Simulation summary

At the r2SCAN on PBEsol geometries level, Nb on Ta's site at the 1/2⟨111⟩ screw dislocation in Ta (Im-3m) (Burgers vector 1/2⟨111⟩, line along ⟨111⟩, one defect per 8.5 Å of line) (remark: this method missed its lab check; only the best place tried, as it's hardly bound or is repelled) shows a binding energy to the dislocation (positive if they attract) of 0.02 eV.

According to HISS, a vacant Si site near the boundary between Al2O3 and a Si(001) substrate (8.6 Å into the Si from interface 2, the lower (001) face of Si against Al2O3, at a site bonded to 4 Si) (remark: one site in one model; one charge is only metastable; a nearby site is lower; a lower state of another sort isn't counted; the same calculation in HSE06 missed its lab check) has a transition level above valence band of Si (+2/+1) of -0.10 eV.

At the r2SCAN+rVV10 level, the etch step *OH + *OH → *O + H2O(g) (H2O forming from OH and a neighbouring OH; once the site has reacted with 2 HF) on pristine (110) facet of rutile-phase SnO2 (1.29 nm² cell) (remark: not checked against measurements; other bonds change too; sensitive to the slab's thickness; the initial surface may have a lower form) shows a reaction energy (to the separated products, at the best site found) of 2.29 eV.

According to optB88-vdW//rev-vdW-DF2, the reaction IrF* → Ir* + F* on Al/Ir-terminated IrAl(110) precovered with 15.6 Al per nm² (1.02 nm² cell) (remark: the same calculation in rev-vdW-DF2 missed its lab check on clean surfaces' barriers; no saddle, as the path falls straight to the products) has an energy of the proposed path's top above the adsorbed reactant of 0.18 eV.

According to r2SCAN, an O atom (bonded to 2 Ga and 2 Zn; 3.20 Å from the defect) at an O vacancy holding two H (charge +2; as one H on metal and a hydroxyl; the missing O was bonded to 2 Ga and 1 Zn; nearest metals Ga at 1.7 Å, Ga at 1.9 Å, Zn at 2.3 Å, Zn at 2.7 Å and Ga at 3.4 Å) in amorphous oxide of Ga and Zn in the atomic ratio 1:1 (remark: not checked against measurements; a learned potential made the glass; without the cell's charged background, about 0.2 eV higher per unit of positive charge; with the core hole its sign may differ) has an initial-state O 1s binding-energy shift (relative to its element's mean in the defect-free film) of 0.77 eV and an initial-state O 1s binding-energy shift (relative to the same atom without the defect) of 0.14 eV.

According to a mean-field microkinetic model on r2SCAN+rVV10//rev-vdW-DF2 (worse than guessing on published processes), thermal ALD of Cu on Cu(111) from [CuCl]3, then N2H4 (doses: 10 Pa for 2 s then 100 Pa for 10 s, with 5 s purges) (remark: this model missed its lab check; growth may be false or begin too cold, as the functionals may put it too far downhill; no growth of Cu) has a net Cu growth per cycle (200 °C) of 0.00 atoms/nm².

At the HSE06+D3(BJ)//r2SCAN+rVV10 level, In4 on S-deficient monolayer MoS2 (freestanding, one S vacancy per 16 top S sites) (unreacted with the surface) (remark: the same calculation in r2SCAN+rVV10 missed its lab check; the flat form isn't level) shows an energy of the heaped or upright form less the flat-lying form of 0.37 eV.

According to PBEsol ΔSCF on HSE06 geometries, a Zn atom (bonded to 3 O at 1.90 to 2.04 Å and 1 N at 2.01 Å; bonded to the added N; 1.3 Å into the amorphous In3GaZn2O8 from the interface) at an O vacancy with added NH (charge +2; 0.4 Å into the amorphous In3GaZn2O8 from the interface) in a stack of a-HfO2-coated a-In3GaZn2O8 (remark: atoms' shifts narrowly missed their lab check; one small model of the interface; includes a wider rearrangement of the stack; the passivant doesn't stay bonded at the defect; a lower structure may be missing) has a core-level Zn 2p binding-energy shift (relative to the mean line inside the amorphous In3GaZn2O8 without the defect) of 0.03 eV, an initial-state part of the Zn 2p shift (relative to the mean line inside the amorphous In3GaZn2O8 without the defect) of 0.28 eV and a final-state (screening) part of the Zn 2p shift (relative to the mean line inside the amorphous In3GaZn2O8 without the defect) of -0.25 eV.

According to HSE06//r2SCAN+rVV10, one silver atom adsorbed on a 1T-phase SnS2 monolayer (remark: the same calculation in r2SCAN+rVV10 missed its lab check on barriers; the program warned about an electronic state; may depend on the cell and k-mesh) has a hopping diffusion barrier in the easiest direction of 0.233 eV.

According to HSE06 on r2SCAN geometries, an O atom (bonded to 4 In; 3.56 Å from the defect) at an O vacancy (charge +2; the missing O was bonded to 2 In and 2 Zn; nearest metals Zn at 2.1 Å, In at 2.3 Å, Zn at 2.5 Å, In at 3.0 Å and In at 3.6 Å) in amorphous oxide of In and Zn in the atomic ratio 1:1 (remark: such values missed their lab check; a learned potential made the glass; includes a lasting rearrangement of the glass) has a quadrupole coupling C_Q of ¹⁷O of 2.42 MHz.

At the HISS level, N substituting for O near the a-HfO2/a-InGaZn4O7 interface (1.9 Å into the amorphous InGaZn4O7 from interface 2, at a site bonded to 1 Ga + 1 In + 2 Zn) (remark: one site in one model; a nearby site is lower; a lower state of another sort isn't counted; includes a wider rearrangement of the stack; not converged with the cell's size; the same calculation in HSE06 missed its lab check) shows an effective correlation energy U (charge +4) of -0.20 eV and an effective correlation energy U (charge +3) of 1.24 eV.

According to RPBE, a single Au adatom on Co(0001) under 1.5% of biaxial compression has a distance to the nearest Co atom (at its lowest site) of 2.59 Å, a height above the clean surface's outermost atom (at its lowest site) of 2.17 Å, a Bader charge (at its lowest site) of -0.31 e, a magnitude of its Hirshfeld spin moment (at its lowest site) of 0.11 μB and an energy in the hcp hollow less that in the fcc hollow of -0.023 eV.

According to ωB97M-V/SMD//B3LYP-D4, the first transition state in the aqueous cleavage of the Si-N bond of Si(NHSiH3)2F-NHSiH3 (a cluster model of silicon nitride) by water (helped by acetic acid) (3 further explicit waters, etchant at 1 mol/L, associative path; at this point: Si-O forms) has a Si-N Wiberg bond order (bond to the leaving group) of 0.73, an intrinsic atomic orbital charge on the central Si of 1.83 e, an intrinsic atomic orbital charge on the leaving N of -1.16 e and a Si-O Wiberg bond order (forming bond) of 0.10.

At the LC-ωPBE-D3(BJ)/SMD//B3LYP-D4 level, H2F3⁻-induced splitting of Si(OSiH3)(OH)F-OSiH3 (SiO2 model cluster) at its Si–O bond under aqueous conditions (3 further explicit waters, etchant at 1 mol/L, associative path) (remark: this method missed its lab check) shows a Gibbs energy barrier at 25 °C (largest rise from the reactants or any minimum reached first) of 48.1 kJ/mol and a log10 of the Eyring rate per bond in s⁻¹ (25 °C, 1 mol/L of etchant) of 4.4.

According to r2SCAN, Cr interstitial migration in Ta2C (P-3m1, no. 164) has a Bader charge of Cr (at the transition state) of -0.27 e, a magnetic moment of Cr (at the transition state) of 0 μB, a relaxation volume (at the transition state) of 17.3 Å³, a shortest Cr-C distance (at the transition state) of 2.04 Å and a shortest Cr-Ta distance (at the transition state) of 2.06 Å.

According to PBEsol, monoclinic (P21/c) HfO2 with La on 3.12% of the cation sites and H on 1.56% of the anion sites (stress-free, one quasi-random Hf31LaO63H cell) (remark: not checked against measurements) has a shortest edge of the pseudocubic cell of 5.115 Å, a middle edge of the pseudocubic cell of 5.189 Å and a longest edge of the pseudocubic cell of 5.280 Å.

According to LDA, ZrO2 + 3.12 at.% Ba + 6.25 at.% Ta (cation basis), orthorhombic Pbca, antipolar (stress-free, one quasi-random Zr29Ta2BaO64 cell) (remark: not checked against measurements) has an energy relative to the polar Pca21 phase of -15.0 meV per formula unit.

At the G0W0@ωB97X-D3(BJ)//ωB97X-D3(BJ) level, gaseous Mo(CO)4(NMe3) (name: tetracarbonyl(trimethylamine)molybdenum) (remark: not checked against measurements) shows a binding energy of occupied level 7 (counted from the highest, with levels of like energy grouped) of 14.2 eV, a binding energy of occupied level 8 (counted from the highest, with levels of like energy grouped) of 14.5 eV, a binding energy of occupied level 9 (counted from the highest, with levels of like energy grouped) of 14.5 eV, a binding energy of occupied level 10 (counted from the highest, with levels of like energy grouped) of 15.1 eV, a binding energy of occupied level 11 (counted from the highest, with levels of like energy grouped) of 15.2 eV and a binding energy of occupied level 12 (counted from the highest, with levels of like energy grouped) of 15.3 eV.

According to transition-state theory on r2SCAN+rVV10, the reaction N-AlMeCl* + N2H4 → N-AlCl(NHNH2)* + CH4 (co-reactant's ligand exchange; following N-H* + AlMe2Cl → N-AlMeCl* + CH4; the grafted Al is bonded to one N and two NH2 of the surface) on β-Si3N4(0001) (NH2: 6.0/nm², NH: 6.0/nm²) (1.50 nm² cell) (remark: this method missed its lab check on barriers) has a log10 of the rate constant of crossing the barrier in s⁻¹ (from the adsorbed state, 300 °C) of 0.5 and a log10 of the rate constant of crossing the barrier in s⁻¹ (from the adsorbed state, 400 °C) of 2.1.

According to LAK on r2SCAN geometries, amorphous In-Ga oxide (In:Ga = 1:2) (defect-free) (remark: such values missed their lab check; a learned potential made the glass) has a mean size of the quadrupole coupling C_Q of ¹⁷O (mean over 8 quenched samples) of 4.22 MHz, a mean size of the quadrupole coupling C_Q of ¹⁷O (lowest of 8 quenched samples) of 4.04 MHz, a mean size of the quadrupole coupling C_Q of ¹⁷O (highest of 8 quenched samples) of 4.50 MHz, a scatter (1σ) of the mean size of the quadrupole coupling C_Q of ¹⁷O (over 8 quenched samples) of 0.15 MHz, a mean size of the quadrupole coupling C_Q of ⁷¹Ga (mean over 8 quenched samples) of 17.1 MHz and a mean size of the quadrupole coupling C_Q of ⁷¹Ga (lowest of 8 quenched samples) of 16.0 MHz.

At the transition-state theory on RPBE with r2SCAN+rVV10's prefactor level, an isolated Nb adatom on Mo(211) (remark: the same calculation in r2SCAN+rVV10 missed its lab check on barriers; the prefactor is assumed, and may be tenfold off) shows a rate per path of exchange with a surface atom (25 °C) of 8.7e-08 s⁻¹, a rate per path of exchange with a surface atom (100 °C) of 0.00072 s⁻¹, a rate per path of exchange with a surface atom (250 °C) of 21 s⁻¹ and a rate per path of exchange with a surface atom (400 °C) of 6200 s⁻¹.

According to r2SCAN, an O atom (bonded to 3 In; 2.65 Å from the defect) at an O vacancy with one H 2.3 Å away (charge -1; as H on metal; the missing O was bonded to 1 In and 2 Zn; the metals nearest to the vacant site are Zn at 1.5 Å, Zn at 1.6 Å, In at 1.8 Å, In at 3.0 Å and In at 3.7 Å) in amorphous In-Zn oxide (In:Zn = 5:1) (remark: not checked against measurements; a learned potential made the glass; it may ionize in a larger cell; metals trap two of the electrons, and in HSE06 such forms are almost never as stable as charge +1; without the cell's charged background, about 0.2 eV higher per unit of positive charge; with the core hole its sign may differ) has an initial-state O 1s binding-energy shift (relative to its element's mean in the defect-free film) of 0.21 eV and an initial-state O 1s binding-energy shift (relative to the same atom without the defect) of 0.00 eV.

According to r2SCAN, the recoil ejection of Br from the surface of aminated monoclinic HfO2(001), with 3.8 bridging NH2 and 3.8 bridging OH per nm², then modified (NH2 replaced by Br: 2.8 per nm²) (kick along the outward normal to the Br atom, which has 2 Br-Hf bonds to the surface and lies 0.15 Å below the highest atom, 1.06 nm² cell at 0 K) has a mean length of its Br-Hf bonds to the surface (before the kick) of 3.08 Å, a Bader charge of the kicked Br (before the kick) of -0.67 e and a mean Bader charge of the Hf bonded to it (before the kick) of 2.58 e.

At the binary-encounter-Bethe (BEB) theory on G0W0 levels//ωB97X-D3(BJ) level, gaseous BMeF2 (name: difluoro(methyl)borane) (remark: this method missed its lab check) shows a peak total electron-impact ionization cross section of 6.62 Å².

At the r2SCAN on HSE06 geometries level, the Y_La–Ge_La center in hexagonal La2O3 (P-3m1, no. 164) (charge 0, spin 1/2, about Cs symmetry, nucleus: La with 7 O at 2.34 to 2.70 Å, 3.45 Å from the atom with the most spin, mean of 2 alike) (remark: this charge is never the stable one) shows a net spin on the atom (in its Voronoi cell) of 0.006 electrons.

At the r2SCAN on HSE06 geometries level, the point defect Pt_i in 4H-SiC (P63mc, no. 186) (4H polytype, charge -1, spin 1/2, about C1 symmetry, nucleus: Pt with 3 C at 2.01 to 2.30 Å and 5 Si at 2.13 to 2.60 Å, part of the defect, 2.13 Å from the atom with the most spin) shows a net spin on the atom (in its Voronoi cell) of 0.002 electrons.

According to r2SCAN ΔSCF on r2SCAN+rVV10 geometries, an F atom (bonded to Mo; F-Mo 1.84 Å; one of 2 alike) of intact adsorbed MoF6 on TiO2(001) (anatase, hydroxylated, terminal OH at 4.7 nm⁻²) (coverage 0.78 per nm²) (remark: not checked against measurements; the real surface's full reconstruction is left out; at best metastable, as a reacted form is lower) has an initial-state part of the F 1s shift (relative to F bonded to Mo in gaseous MoF6) of -1.16 eV.

At the dielectric-dependent r2SCAN hybrid on r2SCAN geometries level, Au_Si at the vacancy-type Frank partial in Si (Fd-3m, no. 227) (Burgers vector 1/3⟨111⟩, line along ⟨110⟩, fault plane (111), core structure: 5/7 ring, with every atom fourfold, one defect per 15.4 Å of line) (remark: the same calculation in r2SCAN missed its lab check) shows a binding energy to the dislocation (positive if they attract, Fermi level at mid-gap, charge -1 at the core and 0 in the bulk) of 2.26 eV.

According to ωB97M-V//ωB97X-D3(BJ), the gas-phase ligand exchange Ti(CH3)Br3 + Al(CH3)3 → Ti(CH3)2Br2 + Al(CH3)2Br has a Eckart tunneling factor at the highest transition state (100 °C) of 1, a Eckart tunneling factor at the highest transition state (200 °C) of 1, a Eckart tunneling factor at the highest transition state (300 °C) of 1 and a Eckart tunneling factor at the highest transition state (400 °C) of 1.

At the rev-vdW-DF2 level, the reaction Rh(C2H4)2(acac)* → Rh(C2H4)2* + acac* on Rh(211) precovered with 11.2 B per nm² (1.78 nm² cell, acac: acetylacetonate) (remark: this method missed its lab check on clean surfaces' barriers) shows an activation barrier from the adsorbed reactant of 0.33 eV and an energy of the transition state relative to the gas-phase reactant of -2.41 eV.

According to LAK on r2SCAN geometries, an O atom (neighbours Ga at 1.87 Å (which has 4 O), In at 2.13 Å (4 O), In at 2.28 Å (6 O), In at 2.40 Å (6 O); H at 2.15 Å; 2.15 Å from the defect) at an O vacancy with one H 2.2 Å away (charge -1; as H on metal; the missing O was bonded to 2 In and 2 Ga; the metals nearest to the vacant site are In at 1.5 Å, Zn at 1.7 Å, In at 2.3 Å, Ga at 2.8 Å and Ga at 3.7 Å) in amorphous InGaZnO_x (In/Ga/Zn molar ratio 4/2/3) (remark: such values missed their lab check; a learned potential made the glass; metals trap two of the electrons, and in HSE06 such forms are almost never as stable as charge +1) has a quadrupole coupling C_Q of ¹⁷O of 3.20 MHz and a field-gradient asymmetry η of 0.89.

At the LDA level, a bilayer of MoSiGeN4 (N-Si-N-Mo-N-Ge-N from the bottom) on MoSiGeN4 (N-Ge-N-Mo-N-Si-N from the bottom) sliding from AbBcBbA BcCaCcB to AbBcBbA CaAbAaC stacking (sites lettered from the bottom, anions in capitals) (remark: not checked against measurements; the LDA lacks long-range dispersion) shows an interlayer binding energy of 9.61 meV/Å².